Within LAK on r²SCAN geometries, a Zn atom (bonded to 4 O; 2.88 Å from the defect) at an O vacancy holding two H (charge 0; as two H on metals; the missing O was bonded to 1 In and 3 Zn; nearest metals Zn at 1.9 Å, Zn at 2.0 Å, In at 2.1 Å, Zn at 2.7 Å and Zn at 2.9 Å) in amorphous In-Zn oxide (In:Zn = 1:2) (remark: such values missed their lab check; a learned potential made the glass) is found to have a ⁶⁷Zn quadrupolar coupling constant C_Q of 46.3 MHz. A surface Hf atom (bonded to 4 O and 2 F, and to F of the adsorbate; 3.3 Å below the adsorbate-free surface's top heavy atom) beside intact adsorbed MoF6 on amorphous HfO2 with 6.7 F per nm² (coverage 0.84 per nm²) was studied in r²SCAN+rVV10 (remark: one small patch, and a learned potential made the glass; the surface is metastable, as it has a lower form; a bond of the surface opens), where its Hf-O bond length (min) equals 2.00 Å, its Hf-O bond length (max) equals 2.77 Å, its Hf-F bond length (min) equals 2.08 Å, its Hf-F bond length (max) equals 2.13 Å and its Hf–F bond length to the adsorbate equals 2.10 Å. Within DFT-r2SCAN, a Ga dangling bond (backed by two As and one O) near the interface of Al2O3 on cation-terminated In0.5Ga0.5As(001) (0.5 Å into the In0.5Ga0.5As from interface 1, the upper cation-terminated (001) face of In0.5Ga0.5As against Al2O3, total charge -1, reaction: Ga-H → H in one of that atom's back bonds) (remark: one path at one site in one model; the bonds that change differ from those named; a carrier stays in the bands, so the reacting atoms have another charge; not checked against measurements) is found to have a barrier for the forward reaction of 1.34 eV, a reverse activation energy of 0.05 eV and an EFS − EIS of 1.29 eV. A Ti atom (bonded to 4 O, and to Cu of the surface) of intact adsorbed Ti(OMe)4 on clean Cu(111) (coverage 1.14 × 10¹⁴ cm⁻²) was studied in r²SCAN ΔSCF on r²SCAN+rVV10 geometries (remark: its lab check passed, but had no case like this; its calibration, in a metal, may not carry over; less sure for a transition metal in a compound), where its EB(Ti 2p3/2) (EF = 0, calibrated to one experimental line) equals 456.21 eV. Ni(dmap)2 adsorbed on Ni/Si-terminated NiSi(010) (axes b < a < c) (dmap: 1-dimethylamino-2-propoxide) was studied in detailed balance with unit sticking on rev-vdW-DF2 (remark: this method missed its lab check on binding energies; some starts fell apart, so it may be short-lived), where its log10 of the thermal desorption rate constant k_des in s⁻¹ at 200 °C equals -20.9, its log10 of the thermal desorption rate constant k_des in s⁻¹ at 300 °C equals -14.2 and its log10 of the thermal desorption rate constant k_des in s⁻¹ at 400 °C equals -9.5. An O atom (in C2H3O; bonded to C, and to 3 Ta of the surface) of reacted acetic acid (split into C2H3O (on Ta), O (on Ta) and H (on Ta)) on bare θ-TaN(0001), ending in Ta (coverage 1.12 × 10¹⁴ cm⁻²) was studied in r²SCAN ΔSCF on r²SCAN+rVV10 geometries (remark: not checked against measurements; the surface is metastable, as it has a lower form; other products may be lower), where its ΔBE(O 1s) vs. O bonded to C in AcOH(g) (adsorbate-free surface work function Φ added) equals -0.78 eV, its O 1s BE shift, initial-state part (adsorbate-free surface WF added, reference: O bonded to C in gas-phase AcOH) equals 3.46 eV and its O 1s BE shift due to final-state effects, referenced to O bound to C in AcOH vapor (WF of the adsorbate-free surface added to the BE) equals -4.24 eV. the reaction Zn(C2H5)(acac)* → Zn(acac)* + C2H5* on Co(0001) (acac: acetylacetonate) was studied in harmonic transition-state theory on RPBE//rev-vdW-DF2 (remark: a bond is so stretched that an adsorbate may be little more than its pieces; the reactant is unbound in this method, so this means little), where its log10(kf/s⁻¹) at 200 °C equals 12.9, its log10(kf/s⁻¹) at 300 °C equals 12.9 and its log10(kf/s⁻¹) at 400 °C equals 12.9. the elementary step *RhCl → *Rh + *Cl on Rh(100) was studied in harmonic transition-state theory on rev-vdW-DF2 (remark: this method missed its lab check on barriers), where its log10(kf/s⁻¹) at 200 °C equals 10.5, its log10(kf/s⁻¹) at 300 °C equals 10.8, its log10(kf/s⁻¹) at 400 °C equals 11.0 and its lg(k_rev/s⁻¹) at 300 °C, site-normalised, unit coverages equals 9.1. The reaction CCTBA → CO* + C11H10Co2O5* (dissociative adsorption) on clean W(110) (surface cell area 1.13 nm²) was studied in r²SCAN+rVV10 (remark: the saddle may be that of another motion), where its Bader charge on the reacting Co atom in the transition state equals 0.39 e and its Bader charge on the reacting C atom in the transition state equals 0.03 e. the surface step Si3H8* → SiH3SiH2* + SiH3* on Si-terminated tetragonal MoSi2(112) with a preadsorbed Br coverage of 6.5 nm⁻² (1.24 nm² surface supercell) was studied in optB88-vdW//rev-vdW-DF2 (remark: the same calculation in rev-vdW-DF2 missed its lab check on clean surfaces' barriers; the layer has a lower arrangement that the search missed; the barrier may be too high, as the path starts above the reactants' lowest state; the surface itself rearranges; the layer rearranges into a higher form than its reference, and a lower one may exist), where its transition-state energy referenced to the vapour-phase reactant equals 1.34 eV and its coverage-induced shift of the transition-state energy from its clean-surface value, both relative to the gas phase equals 1.35 eV. The etch step (*Si)SiHF2 + H(g) → *Si• + SiH2F2(g) (H• breaking the last Si-Si back bond) on Si(111), with one H on each top Si atom (1.15 nm² cell) was studied in r²SCAN+rVV10 (remark: not checked against measurements), where its ΔEr from isolated reactants to desorbed products equals -1.07 eV, its energy change from the separated reactants to the products as adsorbed, desorption not included equals -1.26 eV and its E_des of the gaseous product equals 0.20 eV. The reaction Al* + 3 F* + 3 SiBr4(g) → Al vacancy + AlBr3(g) + 3 SiFBr3(g) at a top Al atom (originally bonded to 6 F) on α-AlF3(01-12), six-coordinated site (surface unit cell of 1.92 nm²) was studied in HSE06-D3(BJ)//r²SCAN+rVV10 (remark: r2SCAN+rVV10 missed its lab check on which materials etch), where its ΔE_overall per atom removed equals 4.48 eV. Within r²SCAN on r²SCAN+rVV10 geometries, a surface C atom (bonded to 3 H, and to C of the adsorbate; 0.2 Å below the adsorbate-free surface's top heavy atom) beside reacted 2,2,6,6-tetramethyl-3,5-heptanedione (enol) (turned into C12H23O2 (with CH3 from the slab, on Si)) on amorphous SiO2 with 2.1 OSiMe3 and 2.1 OH per nm² (coverage 0.69 per nm²) (remark: one small patch, and a learned potential made the glass; the surface is metastable, as it has a lower form; other products may be lower) is found to have a ground-state partial charge on C from Bader analysis of 0.05 e and a Bader charge of C with the core hole (hole charge included) of -1.10 e. Co(CH3CH(CH2)NC(CH3)NCH(CH3)CH3) adsorbed on Co/Si-terminated CoSi(100) precovered with 15.4 Si per nm² (1.56 nm² surface supercell) was studied in optB88-vdW//rev-vdW-DF2 (remark: the same calculation in rev-vdW-DF2 missed its lab check on clean surfaces; the surface itself rearranges; the layer rearranges into a higher form than its reference, and a lower one may exist; the layer is metastable; it binds differently on the clean surface), where its change in adsorption energy relative to the clean surface (positive = weaker binding) equals -1.04 eV. Within DFT-HSE06, the point defect Ge_Cd in zincblende CdTe (μ_tot(q = +2) = 0 μB, μ_tot(q = +1) = 1 μB) is found to have a total mass-weighted distortion ΔQ (+2/+1) of 4.03 amu^½ Å and a maximum ionic displacement between the +2 and +1 charge states of 0.14 Å. Within r²SCAN+rVV10, MoCl5 adsorbed on hydroxylated wurtzite ZnO(0001), with 5.6 bridging OH per nm² (coverage 0.92 per nm², intact) (remark: not checked against measurements; partly dissociated, with a bond stretched by over 18%; the slab has an unscreened polarization field; at best metastable, as a reacted form is lower in r2SCAN+rVV10; a bond of the surface opens) is found to have an electronic adsorption energy ΔE_ads, exothermic negative of -4.82 eV. Within DFT-HSE06, Ti on Zr's site in monoclinic ZrO2 [P21/c] (charge -1, spin 1/2, about C1 symmetry, nucleus: Ti with 7 O at 2.03 to 2.34 Å, part of the defect and with the most spin) is found to have an atomic spin population (Voronoi partitioning) of 0.903 electrons, a site-projected net spin of s character (PAW sphere) of 0.005 electrons, a site-projected net spin of p character (PAW sphere) of 0.006 electrons and a Nd↑ − Nd↓ in the atom's PAW sphere of 0.871 electrons. the aqueous cleavage of the Si-O bond of Si(OH)2-O in the ring Si(OH)2O(SiH2O)4 (a cluster model of SiO2) by H2F3⁻ (3 further explicit waters, etchant at 1 mol/L, associative path) was studied in ωB97M-V/SMD//B3LYP-D4 (remark: this method missed its lab check), where its Gibbs free energy barrier at 25 °C (largest rise from the reactants or any preceding minimum) equals 36.4 kJ mol⁻¹, its log10 of the Eyring rate constant per bond (s⁻¹) at 25 °C and 1 M etchant equals 6.4 and its dilute-limit log k at 25 °C (k = second-order Eyring rate constant per bond in M⁻¹ s⁻¹) equals 6.4. SiH(CH3)3 adsorbed on the Pt (111) facet was studied in rev-vdW-DF2, where its intramolecular C–Si bond length of the adsorbed species equals 1.88 Å and its intramolecular Si–H bond length of the adsorbed species equals 1.50 Å. Within HSE06+D3(BJ), an Al-backed O dangling bond with its O replaced by Cl, near the amorphous-Al2O3/monolayer-WSe2 interface (d_int = 1.2 Å (in a-Al2O3, from interface #2)) (remark: one site in one model; shallow levels aren't counted; includes a wider rearrangement of the stack) is found to have a lowest-energy charge state throughout the monolayer WSe2 gap of 0.00 e. Within DFT-r2SCAN, an In atom (bonded to 6 O; 3.08 Å from the defect) at an O vacancy (charge +2; the missing O was bonded to 4 In; nearest metals In at 2.4 Å, In at 2.4 Å, In at 2.4 Å, In at 2.5 Å and In at 3.1 Å) in glassy In2O3 (remark: such values missed their lab check, which had only other elements; a learned potential made the glass; the sign means little, as η is near 1) is found to have a C_Q(¹¹⁵In) of 149 MHz and an asymmetry parameter of the nuclear quadrupole interaction of 0.94. V,N-codoped monoclinic ZrO2 (P21/c) with V on 3.12% of cation sites and N on 1.56% of anion sites (fully relaxed, single Zr31VO63N SQS) was studied in r²SCAN+rVV10 (remark: not checked against measurements), where its E − E_Pca2_1 equals -33.4 meV per formula unit. a single Hf adatom at a close-packed step of Ta(110) was studied in transition-state theory on r²SCAN+rVV10 with PBEsol's prefactor (remark: this method missed its lab check on barriers; the program warned about an electronic state; the slab's magnetism may be an artefact; the prefactor is assumed, and may be tenfold off), where its rate constant k(25 °C) per path for descent of the step by the exchange mechanism equals 2900 s⁻¹, its rate constant k(100 °C) per path for descent of the step by the exchange mechanism equals 160000 s⁻¹, its rate constant k(250 °C) per path for descent of the step by the exchange mechanism equals 1.5e+07 s⁻¹ and its rate constant k(400 °C) per path for descent of the step by the exchange mechanism equals 1.9e+08 s⁻¹. The point defect Sn_La in hexagonal La2O3 (charge 0, spin 1/2, about C3v symmetry, nucleus: O with 1 Sn at 2.09 Å and 3 La at 2.46 to 2.56 Å, 2.09 Å from the atom with the most spin, mean of 3 alike) was studied in DFT-HSE06 (remark: this charge is never the stable one), where its site-projected net spin of p character (PAW sphere) equals 0.095 electrons.